formula & case & method & remark & s-projected atomic spin population (PAW sphere) [electrons] & on-site p spin magnetisation within the PAW radius [electrons] & d component of the site-projected spin magnetisation (PAW sphere) [electrons] \\
\hline
reduced-density amorphous InGaZnO4 (ρ = 5.24 g cm⁻³) & In atom (neighbours O at 2.13, 2.14, 2.15 and 2.33 Å; nearest metal Ga at 3.05 Å; 3.02 Å from the defect) with the most spin in its sphere at an O vacancy holding two H (charge +1; as one H on metal and a hydroxyl; the missing O was bonded to 1 In, 1 Ga and 1 Zn; nearest metals Ga at 1.7 Å, Zn at 2.0 Å, Zn at 2.9 Å, In at 3.0 Å and In at 3.6 Å) & LAK on r²SCAN geometries & a learned potential made the glass & 0.166 & 0.067 & -0.003 \\